Simulation summary

freestanding (100)-oriented nonpolar Pbcn HfO2 thin film with a thickness of 2 cation layers, 4.9 x 5.7 x 5.2 Å reference cell for hkl, uncovered surfaces by one-shot HSE06 on r²SCAN+rVV10 orbitals and geometries (remark: not checked against measurements; the film left that phase as it relaxed, and what it became depends on the search; the k-mesh can miss a band edge) -> ionisation energy (mean of both faces) 7.36 eV, electron affinity (mean of both faces) 1.78 eV, theoretical band gap (counting any surface states) 5.59 eV
a free-standing (111) film of 8 cation layers cut from polar orthorhombic (Pca21) ZrO2, polar axis c, in-plane lattice relaxed, with areas as cut, bare by one-shot HSE06 on r²SCAN+rVV10 orbitals and geometries (remark: not checked against measurements; the k-mesh can miss a band edge) -> ionisation energy (polarization's positive face) 5.26 eV, ionisation energy (polarization's negative face) 7.96 eV, electron affinity (polarization's positive face) 2.37 eV, electron affinity (polarization's negative face) 5.07 eV, theoretical band gap (counting any surface states) 2.89 eV
freestanding (010)-oriented Hf0.5Zr0.5O2 thin film 8 cation layers thick, cut from the ferroelectric orthorhombic Pca2_1 phase, polar c axis, layer-by-layer Hf/Zr ordering, no adsorbates by r²SCAN+rVV10 (remark: the same calculation in HSE06 missed its lab check; the k-mesh can miss a band edge) -> ionisation energy (from the bulk band edge, mean of both faces) 7.68 eV